Computed values

Compound & Space group & Case & Method & Near-Fermi-level density of states (DOS, window half-width ≈ 0.4 eV) [states/eV per atom] \\
\hline
Ga$_{2}$Sc$_{3}$Zn & #123 & point defect V$_{\mathrm{Ga}}^{0}$, supercell size: 24 atoms & rVV10 & 0.726 \\